PBEsol predicts that monoclinic Au2BiS3 [P21/c] has a computed energy gap of 0.65 eV.